ωB97M-V//r2SCAN+rVV10 run on methyl-terminated amorphous SiO2 with residual OH (2.8 Si-CH3 and 1.4 OH per nm²), a model of SiOCH, H2 adsorbed on a full inhibitor layer of CF3COOH (bound by CF3COOH + OH* → C2O2F3* + H2O; 0.7 per nm²), 1.45 nm² cell (remark: r2SCAN+rVV10 missed its lab check on layers' densities and losses; one patch of a glass that a learned potential made; the slab may have a lower form) finished: adsorption energy for molecular (undissociated) adsorption, negative if favorable = -0.10 eV
rev-vdW-DF2//r2SCAN+rVV10 run on clean (110) facet of W, tricarbonyl(trimethylenemethane)ruthenium adsorbed on a full inhibitor layer of pyridine (bound by pyridine → C5H4N* + ½ H2; 4.7 per nm²), 1.48 nm² cell (remark: not checked against measurements) finished: adsorption energy for molecular (undissociated) adsorption, negative if favorable = -0.40 eV